Simulation summary

rhombohedral Au4Hg3 (R-3m) by PET-OMAD -> MLIP-predicted thermal pressure coefficient αK_T at room temperature 5.98 MPa/K
orthorhombic potassium tribromide (Pnnm) by DD-r²SCANH with spin-orbit coupling -> minimum direct energy gap less the fundamental gap with the dielectric-dependent hybrid DD-r²SCANH 0.10 eV
monoclinic MgP4SrZn4 (P2/m) by r²SCAN -> mass density 4.35 g/cm3, atomisation energy per atom 2.94 eV/atom
In2Se2S (R3m) by rev-vdW-DF2 -> cell volume per atom 26.4 Å3/atom
orthorhombic AlLiSe4Si (I222) by r²SCAN+rVV10 -> cell volume per atom 25.3 Å3/atom
cubic HgO3U (Pm-3m) by r²SCAN+D4 -> mass density 10.46 g/cm3, signed distance to the hull of all other phases (positive above) 169 meV per atom, total DOS at the Fermi energy 0.68 per eV per atom
monoclinic Ag3KSe2 (C2/m) by r²SCAN+rVV10 -> DOS effective mass of electrons mde 0.15 m₀, electron effective mass in the lightest direction 0.13 m₀, maximum directional electron effective mass 0.21 m₀, energy separation to the next conduction band at the CBM 1.36 eV, hole density-of-states effective mass 2.03 m₀, mh* along the lightest direction 0.29 m₀
Ba2Cd2BiSb3 (P-4m2) by r²SCAN+rVV10 -> magnetic moment 0.00 μB per atom
tetragonal MnNaSb (P4/nmm) by r²SCAN+rVV10 -> largest principal effective mass of holes 4.72 m₀, energy separation to the next band at the valence band maximum 0.00 eV, minimum energy separation to the next conduction band for states near the CBM 0.00 eV, minimum splitting between the top two valence bands near the VBM 0.00 eV
tetragonal Al3Li5P2Si2 (P-4m2) by a calculation of effective masses (r²SCAN on HSE06's structure, without spin-orbit coupling) -> magnitude of the exchange splitting of the valence band edge 0.00 eV, average effective mass of the heavier carrier (r2SCAN) 0.39 m₀
rhombohedral calcium silicofluoride (R-3) by HSE06, on the structure from r²SCAN -> HSE06 electronic dielectric constant 1.84
Ba2GaSbS5 (Pnma) by r²SCAN+rVV10 -> mass density 4.31 g/cm3, signed distance to the hull of all other phases (positive above) -23 meV per atom, atomisation energy per atom 4.38 eV/atom